Rb2ZnAsH (P21/m), neutral H vacancy, 30-atom cell by r2SCAN0 → computed gap between filled and empty levels 1.699 eV, net spin moment of the cell 1 μB, largest spin moment on one atom 0.082 μB
NbTe4 (niobium tetratelluride) (C2/c, No. 15), Lu on the Nb site (Lu_Nb), substituted fraction x = 1/8 by r2SCAN meta-GGA → computed gap between filled and empty levels 0.000 eV
Sn2Ge11Si3 (Pm), Al substituting for Ge (site 7 of 11), 1 in 22 by HSE06 hybrid DFT → computed gap between filled and empty levels 0.000 eV
chalcopyrite cadmium tin phosphide, As on the P site (As_P), substituted fraction x = 1/16 by optB88-vdW → computed gap between filled and empty levels 0.091 eV
TiSn3SSe7 (P3m1, No. 156), N on the Se site (N_Se) (site 4 of 7), substituted fraction x = 1/28 by DFT-LDA (remark: doubtful: the moment doesn't fit the electron count, so bands are partly filled on this k-mesh) → computed gap between filled and empty levels 0.000 eV
In2Ga2PSb3 (Pmm2, No. 25) by DFT (PBEsol) → computed gap between filled and empty levels 0.000 eV
TiSn2S2Se4 (P-3m1), I substituting for Se (next to 3 Ti), 1 in 16 by r2SCAN+D3(BJ) → computed gap between filled and empty levels 0.000 eV
ZrSn2S3Se3 (P3m1), P substituting for S (site 3 of 3), 1 in 12 by DFT-LDA → computed gap between filled and empty levels 0.000 eV
Ga6As5Sb (P3m1), neutral As vacancy (site 2 of 5), 36-atom cell by HISS (remark: doubtful: the moment doesn't fit the electron count, so bands are partly filled on this k-mesh) → computed gap between filled and empty levels 0.000 eV, net spin moment of the cell 1.999 μB, largest spin moment on one atom 0.182 μB
graphite (carbon) (P6_3/mmc, No. 194), substitutional Cl dopant (Cl_C) (site 2 of 2), x_Cl = 1.56% by rVV10 → computed gap between filled and empty levels 0.000 eV
Ca2Zn2As3 (P-1), neutral As-on-Ca antisite (10-fold site), 28-atom cell by HSE06 hybrid DFT → computed gap between filled and empty levels 0.000 eV
CdHg3Te4 (Pmn2_1, No. 31), Sb on the Hg site (Sb_Hg) (site 2 of 2), substituted fraction x = 1/12 by DFT-LDA → computed gap between filled and empty levels 0.000 eV